First-principles data

B2NP [I-42d, no. 122], biaxially strained by +1% in the (110) plane by GLLB-SC => hole effective mass (harmonic mean over directions) 0.839 mₑ